Calculated properties

With r²SCAN on HSE06 geometries, we obtain for a complex of Sc incorporated on the Mg sublattice and Ga incorporated on the Mg sublattice in B1 magnesium oxide (charge -1, spin 1/2, about C2v symmetry, nucleus: Mg with 6 O at 2.09 to 2.16 Å, 2.88 Å from the atom with the most spin, mean of 4 alike) a ²⁵Mg quadrupolar coupling constant C_Q of 2.54 MHz and a ∫(ρ↑ − ρ↓) dV over the atom's Voronoi cell of 0.024 electrons.